cubic Cu$_4$RhTa in F-43m by DFT (r2SCAN) => D(E$_F$) with spin-orbit interaction 0.18 per eV per atom, SOC-corrected cohesive energy 4.88 eV atom⁻¹
MgPt2Al2 in Pmmn by DFT (r2SCAN) => D(E$_F$) with spin-orbit interaction 0.40 per eV per atom, SOC-corrected cohesive energy 4.75 eV atom⁻¹
monoclinic Pd$_6$Mn$_5$Sb in P2/m by DFT (r2SCAN) => D(E$_F$) with spin-orbit interaction 0.36 per eV per atom
monoclinic Ir$_3$Rh$_4$Fe$_2$ in C2/m by DFT (r2SCAN) => D(E$_F$) with spin-orbit interaction 0.83 per eV per atom, SOC-corrected cohesive energy 5.59 eV atom⁻¹
monoclinic BiCuHf$_2$ in P2$_1$/m by DFT (r2SCAN) => D(E$_F$) with spin-orbit interaction 0.61 per eV per atom
rhombohedral ZnPt$_2$Pa in R-3m by DFT (r2SCAN) => D(E$_F$) with spin-orbit interaction 0.91 per eV per atom
TiVIr2 in Amm2 by DFT (r2SCAN) => D(E$_F$) with spin-orbit interaction 0.47 per eV per atom, SOC-corrected cohesive energy 6.29 eV atom⁻¹
orthorhombic SnAuNa in Pnma by DFT (r2SCAN) => D(E$_F$) with spin-orbit interaction 0.24 per eV per atom
trigonal SnY$_2$I$_2$ in P-3m1 by r2SCAN+rVV10 => D(E$_F$) with spin-orbit interaction 0.04 per eV per atom
tetragonal InBa$_2$Li$_4$Sb$_3$ in P-4m2 by r2SCAN+rVV10 => D(E$_F$) with spin-orbit interaction 0.33 per eV per atom
hexagonal Sn$_2$Pd$_4$YCa in P-6m2 by DFT (r2SCAN) => D(E$_F$) with spin-orbit interaction 0.49 per eV per atom
orthorhombic ZnIr$_2$Sc$_2$ in Immm by DFT (r2SCAN) => D(E$_F$) with spin-orbit interaction 0.54 per eV per atom, SOC-corrected cohesive energy 5.30 eV atom⁻¹